DFT results

Sn2Sc3Zr3 [Fmmm]
functional: DFT (PBEsol)
energy of formation: -0.44 eV/atom

MnGeS4 [C2/m]
functional: rVV10
energy of formation: -0.51 eV/atom

Ru3Nb5 [Cmmm]
functional: TPSS
remark: doubtful: it includes the strain energy of another functional's geometry
energy of formation: -0.21 eV/atom

PbRb2O3 [Pnma]
functional: DFT-LDA
remark: doubtful: it includes the strain energy of another functional's geometry
energy of formation: -1.50 eV/atom